DFT results

Within DFT (r2SCAN), the (C_Si + C_Si) complex in α-quartz SiO2 (No. 154) (charge +1, C1 symmetry, local vibrational mode: the 5th highest of 5, mostly of atoms other than the defect's C and C) (remark: may lie within the host's longitudinal optical band) is found to have a normalized kinetic energy distribution (KED) weight in the mode for a neighboring O atom 1.29 Å away from the defect's C of 0.30, a normalized kinetic energy distribution (KED) weight in the mode for a neighboring O atom 1.27 Å away from the defect's C of 0.28, a normalized kinetic energy distribution (KED) weight in the mode for a neighboring O atom 1.28 Å away from the defect's C of 0.28 and a fractional contribution to the mode's kinetic energy from the defect carbon atom whose nearest oxygen neighbour is further away of 0.02. Within hybrid DFT (HSE06), Hf2Ge (No. 140) (r2SCAN structure) is found to have a ρλ along the a axis at constant λ of 32.5 ×10⁻¹⁶ Ω m², a c-axis ρ₀λ figure of merit in the constant-mean-free-path approximation of 11.2 ×10⁻¹⁶ Ω m² and a ρ×λ figure of merit (constant mean free path, from the isotropic average of the conductivity tensor) of 19.9 ×10⁻¹⁶ Ω m². Within transition-state theory on HSE06-D3(BJ)//r2SCAN+rVV10, tricarbonyl(trimethylenemethane)ruthenium adsorbed on a full inhibitor layer of acetic acid (bound by AcOH + OH* → C2H3O2* + H2O; 6.7 per nm²), less one molecule per cell, on amorphous HfO2 with 6.7 OH per nm² (1.19 nm² cell, gas at 10 Pa) (remark: not checked against measurements; one patch of a glass that a learned potential made; with estimated vibrations) is found to have a lg θeq for molecular adsorption at 250 °C, with no reactions considered of -9.1. A Br atom (bonded to B; accepting 2 H bonds from O; one of 3 alike) of intact adsorbed BBr3 on hydroxylated α-Al2O3(0001), with 15.3 bridging OH per nm² (coverage 0.73 per nm²) was studied in r2SCAN ΔSCF on r2SCAN+rVV10 geometries (remark: not checked against measurements; a bond of the surface opens), where its Br 3d5/2 core-level shift with respect to B-bound Br in gaseous BBr3 equals -3.18 eV, its Br 3d5/2 binding-energy shift excluding final-state relaxation, relative to Br bound to B in gaseous BBr3 equals -2.13 eV and its core-hole screening part of the Br 3d5/2 CLS relative to Br bonded to B in an isolated BBr3 molecule equals -1.05 eV. Within r2SCAN on r2SCAN+rVV10 geometries, an F atom (bonded to Si; F-Si 1.59 Å; one of 2 alike) of intact adsorbed SiF4 on NH2- and NH-covered beta-phase Si3N4(0001) (6.0 and 6.0 per nm², respectively) (coverage 0.67 per nm²) is found to have a ground-state partial charge on F from Bader analysis of -0.84 e, a Bader charge of F with the core hole (hole charge included) of 0.01 e, a Bader electrons gained by the adsorbate upon core-hole creation (overestimates the charge transfer) of 0.11 and a peak-to-peak variation of the initial-state fluorine 1s shift among like atoms of 0.06 eV. HCOOH adsorbed on Mo(110) was studied in r2SCAN+rVV10//rev-vdW-DF2 (remark: the same calculation in rev-vdW-DF2 missed its lab check), where its surface binding energy of the adsorbate, Eb (negative if bound) equals -1.93 eV and its formation energy w.r.t. H2O(g) + CH4(g) + H2(g) equals 0.32 eV. Within HSE06 on r2SCAN geometries, an O atom (bonded to 2 In and 1 Zn at 1.90 to 2.12 Å) in reduced-density amorphous InGaZnO4 (ρ = 5.24 g cm⁻³) (defect-free, quenched sample 2) (remark: such values missed their lab check; a learned potential made the glass) is found to have a ¹⁷O quadrupolar coupling constant C_Q of 4.27 MHz. Within r2SCAN on r2SCAN+rVV10 geometries, a surface Ir atom (bonded to 9 Ir, and to N of the adsorbate; 1.2 Å below the adsorbate-free surface's top heavy atom) beside intact adsorbed benzotriazole on (111) surface of iridium with 25% of its fcc hollows occupied by oxygen in a 2×2 superstructure (coverage 0.98 per nm²) is found to have a ground-state partial charge on Ir from Bader analysis of 0.15 e and a Bader charge of Ir with the core hole (hole charge included) of -0.02 e. Within HSE06 on r2SCAN geometries, Si3Ge (P-4m2) with In on 4.17% of the Si sites (1.5×10²¹ cm⁻³) (ordered alloy, periodic array of neutral dopants, site beside 2 Si and 2 Ge, at the undoped r2SCAN lattice, site symmetry mm2, no spin-orbit coupling) (remark: not checked against measurements; another form is close in energy, and other methods may prefer it) is found to have an energy difference between the valence band edge and the Fermi level (Ev − EF) of 0.372 eV and a depth of EF below the CB edge of 1.045 eV. the gas-phase dissociative ionization e⁻ + C6H5Br → Ph⁺ + Br + 2 e⁻ (parent molecule: bromobenzene) was studied in ωB97M-V//ωB97X-D3(BJ), where its thermodynamic energy threshold E_thr at 0 K equals 11.55 eV. Within r2SCAN on r2SCAN+rVV10 geometries, a Br atom (bonded to Ti of the surface) of reacted HBr (split into Br (on Ti) and H (on Si and Ti)) on bare (001) surface of C54-TiSi2 (coverage 0.64 per nm²) (remark: the thin slab distorts; the surface is metastable, as it has a lower form; other products may be lower) is found to have a ground-state partial charge on Br from Bader analysis of -0.61 e, a Bader charge of Br with the core hole (hole charge included) of 0.00 e and a Bader electrons gained by the adsorbate upon core-hole creation (overestimates the charge transfer) of 0.39. Within DFT (r2SCAN), H_i defect in amorphous In-Ga-Zn oxide, cation ratio In:Ga:Zn = 10:1:1 (charge 0, with H bonded to Zn at 1.75 Å, In at 2.23 Å, and 2.20 Å from the nearest O) (remark: a learned potential made the glass) is found to have a Bader net charge on hydrogen of -0.17 e. Within ωB97M-V//PBE0-D3(BJ), the gas-phase reaction [GaHMe2]2 → 2 GaHMe2 (remark: not checked against measurements) is found to have a ΔH_298K of dissociation of 91.5 kJ mol⁻¹, a G(products) − G(reactants) at 298 K and 1 bar of 37 kJ mol⁻¹, a G(products) − G(reactants) at 500 K and 1 bar of -1 kJ mol⁻¹ and a G(products) − G(reactants) at 700 K and 1 bar of -39 kJ mol⁻¹. One H2 molecule in amorphous Al2SiO5 (at one cell's bottleneck, in a ring of 2 Al, 3 Si and 5 O atoms, centred 1.64 Å from the nearest atom of the undisturbed glass, closest contact H to O 2.00 Å) was studied in r2SCAN+rVV10 (remark: a learned potential made the glass), where its length of the diffusive jump over the energy barrier equals 4.0 Å, its largest net atomic displacement in the glass network on barrier crossing equals 0.4 Å, its energy barrier for that single jump from its higher-energy side at coarser settings equals 0.78 eV and its migration energy Em for that individual jump from its deeper side, computed with coarser settings equals 1.26 eV. the gas-phase electron-impact dissociative ionization VBr + e⁻ → Br⁺ + V + 2e⁻ was studied in PBE0-D3(BJ)//ωB97X-D3(BJ) (remark: not checked against measurements; includes a large, rough spin-orbit shift; a ground state's spin is unsure), where its thermodynamic energy threshold E_thr at 0 K equals 15.84 eV. a bilayer of WSSe (Se-W-S from the bottom) on MoSSe (Se-Mo-S from the bottom) midway between AbA BaB and AbA CbC stacking (sites lettered from the bottom, anions in capitals, strained to a common lattice) was studied in r2SCAN+rVV10 (remark: not checked against measurements), where its total energy minus that of the AbA BaB stacking sequence equals 21.58 meV per unit cell, its interlayer separation measured between the facing planes of atoms equals 3.314 Å and its out-of-plane potential difference (top minus bottom, in vacuum) equals -1348.6 mV.